Calculated properties

| Compound | Case | Method | Zero-point correction to the activation barrier, from the start of the path [eV] |
|---|---|---|---|
| (001)-(2×1) surface of Si with a Ge surface layer one atom thick, clean away from the reaction site | reaction SiHCl* → SiH* + Cl* (decomposition of an adsorbed fragment; the group's Cl moves to a surface Ge atom that is three or more bonds from its site) bridging neighbouring atoms of two dimers in one row (Ge and Ge), 2.36 nm² supercell | r2SCAN+rVV10 | -0.04 |